Simulation summary

Formula	Space group	System	Method	Remark	Result
niobium (Nb)	Im-3m, No. 229	H bound to a monovacancy, H next to 5 Nb	DFT-r2SCAN	-	Bader charge of H -0.58 e; Bader volume of H 6.1 Å³
interstitial H in non-crystalline In-Zn oxide of metal ratio In:Zn = 1:3	-	charge 0, with H bonded to Zn at 1.85 Å, Zn at 1.98 Å, In at 2.35 Å, and 2.22 Å from the nearest O	DFT-r2SCAN	a learned potential made the glass	Bader charge of H -0.18 e
zirconium diboride (ZrB<sub>2</sub>)	P6/mmm, No. 191	H bound to the Zr vacancy, H next to 1 B	DFT-r2SCAN	-	Bader charge of H -0.47 e; Bader volume of H 4.8 Å³
substitutional hydrogen on an oxygen site, H_O, in amorphous indium gallium zinc oxide (In:Ga:Zn = 1:3:6)	-	charge 0, with H bonded to Zn at 1.63 Å, Zn at 1.70 Å, and 2.79 Å from the nearest O	DFT-r2SCAN	a learned potential made the glass	Bader charge of H -0.42 e
TiAlN<sub>2</sub> (titanium aluminum nitride)	I4<sub>1</sub>/amd, No. 141	H interstitial (H<sub>i</sub>), another low site, H next to 1 N, 0.90 Å from the nearest ideal N site	DFT-r2SCAN	-	Bader charge of H 0.18 e; Bader volume of H 2.0 Å³
substitutional hydrogen on an oxygen site, H_O, in amorphous indium gallium zinc oxide (In:Ga:Zn = 2:3:1)	-	charge 0, with H bonded to In at 1.97 Å, In at 2.07 Å, and 2.40 Å from the nearest O	DFT-r2SCAN	a learned potential made the glass	Bader charge of H -0.41 e
an O vacancy holding one H in amorphous InGaZnO4 of low density (4.75 g/cm³)	-	charge 0, with H bonded to Ga at 1.59 Å, In at 2.25 Å, and 2.66 Å from the nearest O	DFT-r2SCAN	a learned potential made the glass	Bader charge of H -0.45 e
an extra H atom in amorphous Ta50N32O18	-	in one cell, at the highest saddle of the easiest endless path, with nearby atoms Ta 1.75, Ta 1.77, N 1.89 Å away	DFT-r2SCAN	a learned potential made the glass	Bader charge of H -0.47 e; rough partial volume of H 1.2 Å³; largest displacement of a host atom (one of Ta) 0.32 Å
osmium (Os)	P6<sub>3</sub>/mmc, No. 194	H interstitial at the (0001) I2 stacking fault	DFT-r2SCAN	-	Bader charge of H (on the lowest site in the fault) -0.16 e; distance from H to its nearest atom (on the lowest site in the fault) 1.987 Å; Bader charge of H (far from the fault) -0.19 e; distance from H to its nearest atom (far from the fault) 1.951 Å; relaxation volume (far from the fault) 2.1 Å³
AlN	P63mc	cleavage through a sheet of interstitial H in the (10-10) plane, wurtzite structure, 6.47 H per nm² or 1 per primitive cell of the plane, neutral cell, cut between atomic planes 1.79 Å apart, with Al and N outermost on both sides, with H on the relaxed surface after cleaving	DFT-r2SCAN	-	Bader charge of H 0.40 e; shortest H-N distance 1.025 Å; height of H above the outermost host atom 0.83 Å; magnetic moment of H 0.00 μB
substitutional H on an O site in amorphous gallium zinc oxide (Ga/Zn = 1/5)	-	charge 0, with H bonded to Zn at 1.74 Å, Zn at 1.80 Å, Ga at 2.15 Å, and 2.55 Å from the nearest O	DFT-r2SCAN	a learned potential made the glass	Bader charge of H -0.45 e
aluminum arsenide (AlAs)	F-43m, No. 216	interstitial H atom at an intrinsic stacking fault (ISF) on (111), charge +1	DFT-r2SCAN	-	Bader charge of H (on the lowest site in the fault) -0.44 e; distance from H to its nearest atom (on the lowest site in the fault) 1.541 Å; Bader charge of H (far from the fault) -0.46 e; distance from H to its nearest atom (far from the fault) 1.54 Å
Ti2CN	I41/amd	interstitial H, most stable site, H next to 1 C	DFT-r2SCAN	-	Bader charge of H -0.21 e; Bader volume of H 2.6 Å³
Mo3Si	Pm-3n	interstitial H, most stable site, H next to 4 Mo	DFT-r2SCAN	-	Bader charge of H -0.48 e; Bader volume of H 3.2 Å³
RuTi	Pm-3m	H trapped at a vacancy of Ru, H next to 1 Ru and 4 Ti	DFT-r2SCAN	-	Bader charge of H -0.46 e; Bader volume of H 5.5 Å³
an O vacancy holding one H in amorphous Ga2O3	-	charge 0, with H bonded to Ga at 1.75 Å, Ga at 1.78 Å, and 2.38 Å from the nearest O	DFT-r2SCAN	a learned potential made the glass	Bader charge of H -0.48 e
substitutional hydrogen on an oxygen site, H_O, in amorphous indium gallium zinc oxide (In:Ga:Zn = 3:1:1)	-	charge 0, with H bonded to In at 1.72 Å, In at 2.18 Å, and 2.11 Å from the nearest O	DFT-r2SCAN	a learned potential made the glass	Bader charge of H -0.41 e
an O vacancy holding one H in amorphous In-Zn oxide (In:Zn = 1:1)	-	charge 0, with H bonded to Zn at 1.61 Å, Zn at 1.66 Å, and 2.77 Å from the nearest O	DFT-r2SCAN	a learned potential made the glass	Bader charge of H -0.37 e
hafnium carbide (HfC)	Fm-3m, No. 225	H bound to the C vacancy, H next to 6 Hf	DFT-r2SCAN	-	Bader charge of H -0.73 e; Bader volume of H 8.2 Å³
additional H atom in a-TaN	-	in one cell, at the highest saddle of the easiest endless path, with nearby atoms Ta 1.73, Ta 1.80, N 1.88 Å away	DFT-r2SCAN	a learned potential made the glass	Bader charge of H -0.57 e; rough partial volume of H 4.2 Å³; largest displacement of a host atom (one of N) 0.27 Å
substitutional H on an O site in amorphous gallium zinc oxide (Ga/Zn = 5/1)	-	charge 0, with H bonded to Ga at 1.71 Å, Ga at 1.84 Å, and 2.47 Å from the nearest O	DFT-r2SCAN	a learned potential made the glass	Bader charge of H -0.44 e
H_i defect in amorphous In-Ga-Zn oxide, cation ratio In:Ga:Zn = 1:3:2	-	charge 0, with H bonded to In at 2.25 Å, and 2.32 Å from the nearest O	DFT-r2SCAN	a learned potential made the glass	Bader charge of H -0.05 e
substitutional H on an O site in amorphous gallium zinc oxide (Ga/Zn = 2/1)	-	charge 0, with H bonded to Ga at 1.63 Å, Zn at 1.66 Å, and 2.55 Å from the nearest O	DFT-r2SCAN	a learned potential made the glass	Bader charge of H -0.46 e
H_i defect in amorphous In-Ga-Zn oxide, cation ratio In:Ga:Zn = 4:1:1	-	charge 0, with H bonded to Zn at 1.81 Å, and 1.86 Å from the nearest O	DFT-r2SCAN	a learned potential made the glass	Bader charge of H -0.12 e